Computed values

Within MS2, Ni (space group Fm-3m) is found to have a net magnetization of 0.80 μB/atom. In experiments on Ni (Fm-3m), the saturation moment per atom is 0.604 μB (fcc, 0 K).